Compound, Case, Functional, Remark, Result
"In-Ga-Zn oxide (amorphous, 1:1:2 metal atomic ratio)", "O atom (bonded to 1 In, 1 Ga and 1 Zn; to 1 In, 1 Ga and 2 Zn without the defect; 1.77 Å from the defect) at interstitial H (charge +1; as a hydroxyl; nearest metals Ga at 2.4 Å, Zn at 2.5 Å, Zn at 2.6 Å, Zn at 2.8 Å and Ga at 2.9 Å)", r²SCAN, such values missed their lab check; a learned potential made the glass, quadrupole coupling C_Q of ¹⁷O 3.12 MHz; field-gradient asymmetry η 0.47
amorphous-phase InGaZnO4, "O atom (bonded to 2 Ga and 1 Zn; 3.54 Å from the defect) at an O vacancy (charge 0; the missing O was bonded to 1 In, 1 Ga and 2 Zn; nearest metals In at 1.7 Å, Zn at 1.9 Å, Zn at 2.1 Å, Ga at 2.6 Å and In at 3.3 Å)", LAK on r2SCAN geometries, such values missed their lab check; a learned potential made the glass, quadrupole coupling C_Q of ¹⁷O 3.00 MHz
"In-Ga-Zn oxide (amorphous, 2:2:1 metal atomic ratio)", "O atom (bonded to 2 In and 1 Ga; 2.88 Å from the defect) at interstitial H (charge +1; as a hydroxyl; nearest metals Ga at 2.4 Å, In at 2.5 Å, Ga at 2.7 Å, Ga at 2.8 Å and In at 3.2 Å)", r²SCAN, such values missed their lab check; a learned potential made the glass, quadrupole coupling C_Q of ¹⁷O 5.30 MHz; field-gradient asymmetry η 0.27
"In-Ga-Zn oxide (amorphous, 2:1:2 metal atomic ratio)", "O atom (bonded to 1 In, 1 Ga and 2 Zn; 2.87 Å from the defect) at an O vacancy (charge +2; the missing O was bonded to 2 In, 1 Ga and 1 Zn; nearest metals Zn at 1.9 Å, Ga at 2.0 Å, In at 2.4 Å, In at 2.6 Å and Ga at 3.3 Å)", LAK on r2SCAN geometries, such values missed their lab check; a learned potential made the glass, quadrupole coupling C_Q of ¹⁷O -3.11 MHz
amorphous gallium-zinc oxide (1:2 Ga:Zn), "O atom (bonded to 1 Ga and 2 Zn at 1.80 to 2.02 Å), quenched, defect-free, sample ID 2", HSE06 on r2SCAN geometries, such values missed their lab check; a learned potential made the glass, quadrupole coupling C_Q of ¹⁷O 5.19 MHz
"In-Ga-Zn oxide (amorphous, 2:1:1 metal atomic ratio)", "O atom (bonded to 1 In and 3 Zn; 3.12 Å from the defect) at an O vacancy (charge 0; the missing O was bonded to 1 In, 1 Ga and 2 Zn; nearest metals In at 1.5 Å, Ga at 1.8 Å, Zn at 1.8 Å, Zn at 2.8 Å and Ga at 3.7 Å)", r²SCAN, such values missed their lab check; a learned potential made the glass, quadrupole coupling C_Q of ¹⁷O 2.00 MHz; field-gradient asymmetry η 0.64
amorphous-phase In2O3, "O atom (bonded to 3 In; 3.41 Å from the defect) at an O vacancy holding one H (charge +1; as H on metal; the missing O was bonded to 4 In; nearest metals In at 2.0 Å, In at 2.1 Å, In at 2.4 Å, In at 2.4 Å and In at 3.7 Å)", r²SCAN, such values missed their lab check; a learned potential made the glass, quadrupole coupling C_Q of ¹⁷O 3.67 MHz; field-gradient asymmetry η 0.49
amorphous In-Ga-Zn oxide (In:Ga:Zn = 10:1:1), "O atom (bonded to 4 In; 2.89 Å from the defect) at interstitial H (charge -1; as a hydroxyl; nearest metals In at 2.6 Å, Ga at 2.7 Å, In at 2.7 Å, In at 2.7 Å and In at 2.8 Å)", r²SCAN, "such values missed their lab check; a learned potential made the glass; it may ionize in a larger cell; metals trap two of the electrons, and in HSE06 such forms are almost never as stable as charge +1; the sign means little, as η is near 1", quadrupole coupling C_Q of ¹⁷O -2.22 MHz; field-gradient asymmetry η 0.99
amorphous-phase Ga2O3, "O atom (bonded to 4 Ga; to 3 Ga without the defect; 2.13 Å from the defect) at an O vacancy (charge +2; the missing O was bonded to 3 Ga; nearest metals Ga at 1.8 Å, Ga at 2.2 Å, Ga at 2.4 Å, Ga at 2.4 Å and Ga at 3.2 Å)", LAK on r2SCAN geometries, such values missed their lab check; a learned potential made the glass; includes a lasting rearrangement of the glass, quadrupole coupling C_Q of ¹⁷O -3.53 MHz
"In-Ga-Zn oxide (amorphous, 3:1:1 metal atomic ratio)", "O atom (bonded to 2 In and 1 Ga at 1.83 to 2.15 Å), quenched, defect-free, sample ID 4", r2SCAN with semicore states, such values missed their lab check; a learned potential made the glass, quadrupole coupling C_Q of ¹⁷O 4.83 MHz
amorphous indium-gallium oxide (1:1 In:Ga), "O atom (bonded to 1 In and 2 Ga at 1.85 to 2.09 Å) (the higher in coupling of 2 such), quenched, defect-free, sample ID 4", HSE06 on r2SCAN geometries, such values missed their lab check; a learned potential made the glass, quadrupole coupling C_Q of ¹⁷O 5.38 MHz
"In-Ga-Zn oxide (amorphous, 3:1:2 metal atomic ratio)", "O atom (bonded to 2 In, 1 Ga and 1 Zn; 3.15 Å from the defect) at interstitial H (charge +1; as a hydroxyl; nearest metals In at 2.6 Å, In at 2.6 Å, In at 2.7 Å, Ga at 2.8 Å and Ga at 2.9 Å)", LAK on r2SCAN geometries, such values missed their lab check; a learned potential made the glass, quadrupole coupling C_Q of ¹⁷O 3.71 MHz